Computed values

Within r2SCAN meta-GGA, AcMnN2 (Pmmn) is found to have a first-step weight loss due to N2 release of 4.5 %.
Within r2SCAN meta-GGA, cubic Co3MoN4 (P-43m) (species: N2, start: crystal) is found to have a first-step weight loss due to N2 release of 8.5 %.